Simulation summary

With HSE06, we obtain for Ru substituting for Si in orthorhombic BeSiN2 (space group Pna21) (1 in 16) a length of lattice vector a of 4.991 Å, a b-axis lattice constant of 5.754 Å, a c lattice constant of 4.665 Å, an average distance from the impurity site to the 4 nearest atoms of 1.922 Å and a volume change per atom of 1.118 %.

With r2SCAN, we obtain for Ga$_{2}$CdLiBa (space group C2, #5) a length of lattice vector a of 6.537 Å, a b-axis lattice constant of 11.50 Å, a c lattice constant of 4.548 Å, a mass per unit volume of 5.354 g/cm³, an average nearest-neighbor distance of 2.895 Å and a mean interatomic distance between lithium and its 5 nearest neighbouring atoms of 2.773 Å.

With r2SCAN, we obtain for Al$_{3}$In$_{2}$PAs$_{4}$ (space group I$\bar{4}$m2, #119) a length of lattice vector a of 4.100 Å and a c lattice constant of 29.06 Å.

With HSE06+D3, we obtain for Zr$_{2}$S$_{3}$Se (space group Pmn2$_{1}$, #31) a length of lattice vector a of 3.689 Å, a b-axis lattice constant of 6.389 Å, a c lattice constant of 12.36 Å, a mass per unit volume of 4.076 g/cm³, an average nearest-neighbor distance of 2.572 Å and an average spacing between adjacent layers of 6.181 Å.

Calculations on RbCl$_{2}$F (space group Cm, #8) with PBEsol yield a length of lattice vector a of 8.349 Å, a b-axis lattice constant of 4.612 Å and a c lattice constant of 6.714 Å.

With r2SCAN, we obtain for Mg2AlBiO6 (space group R3) a length of lattice vector a of 5.160 Å and a c lattice constant of 13.78 Å.

With r2SCAN, we obtain for P replacing O (3-fold site) in Ni$_{4}$MgO$_{8}$ (space group R$\bar{3}$m, #166) (1 in 16) (remark: not the ground state) a length of lattice vector a of 5.722 Å, a c lattice constant of 14.41 Å, an average distance from the impurity site to the 3 nearest atoms of 2.214 Å and a volume change per atom of 1.459 %.

With r²SCAN+D3(BJ), we obtain for I replacing Se (site 1 of 8) in Ta$_{2}$Hf$_{3}$S$_{2}$Se$_{8}$ (space group P1, #1) (1 in 16) a length of lattice vector a of 3.631 Å, a b-axis lattice constant of 9.000 Å, a c lattice constant of 11.41 Å, an average distance from the impurity site to the 3 nearest atoms of 2.979 Å and a volume change per atom of 2.899 %.